[r2SCAN] Sr5Ge3O8 in I4mm: orientationally averaged effective hole mass (harmonic average) = 1.038 m0, median energy of optical excitations = 6.213 eV
[r2SCAN] RhIn2 in Pnma: formation energy per atom = -0.40 eV/atom